First-principles data

orthorhombic Ga5AlP6 in C222, +2.4% biaxial strain in the (001) plane / DFT-PBEsol / mh* (harmonic average over directions): 0.219 m0 / ΔE vs. the undeformed cell: 9.520 meV per atom / mean in-plane stress (negative in compression): 3.065 GPa
monoclinic CaMgNH in C2 / DFT-PBEsol (remark: doubtful) / mh* (harmonic average over directions): 1.117 m0
CdZnS2 in P3m1, +3% biaxial strain in the (10-10) plane, other dimensions held / vdW-DF-C09 / mh* (harmonic average over directions): 0.401 m0 / ΔE vs. the undeformed cell: 18.31 meV per atom / mean in-plane stress (negative in compression): 4.108 GPa
cubic BaTiO3 in Pm-3m, at 6 GPa / DFT-PBE (remark: doubtful: the differences between the cells may be largely numerical noise or rounding) / mh* (harmonic average over directions): 1.121 m0
rhombohedral ScCdInO4 in R3m, at 7.5 GPa / DFT-r2SCAN / mh* (harmonic average over directions): 2.059 m0
Na2H6SnO6, 2D sheet / DFT-PBEsol (remark: doubtful) / mh* (harmonic average over directions): 2.601 m0
orthorhombic BaSnZr2O6 in Pmm2, +0.5% biaxial strain in the (001) plane / DFT-PBEsol (remark: doubtful) / mh* (harmonic average over directions): 2.226 m0
orthorhombic ordered W0.75Mo0.25Se2 in Pmm2, +4.5% biaxial strain in the (010) plane, other dimensions held / PBE+D3(BJ) / mh* (harmonic average over directions): 0.748 m0 / ΔE vs. the undeformed cell: 52.95 meV per atom / mean in-plane stress (negative in compression): 8.793 GPa
orthorhombic La2LuAl3O9 in Cmmm, at 1.5 GPa / LAK / mh* (harmonic average over directions): 0.896 m0
rhombohedral ordered In0.2Ga0.6Al0.2P in R3m, +0.75% biaxial strain in the (0001) plane / DFT-PBEsol / mh* (harmonic average over directions): 0.261 m0 / ΔE vs. the undeformed cell: 1.292 meV per atom / mean in-plane stress (negative in compression): 1.286 GPa
monoclinic ordered Sn0.25Ge0.75Te0.25Se0.75 in Pm / DFT-r2SCAN / mh* (harmonic average over directions): 0.396 m0
orthorhombic CuGaSiO4 in I2_12_12_1, at 3 GPa / rSCAN (remark: doubtful) / mh* (harmonic average over directions): 7.864 m0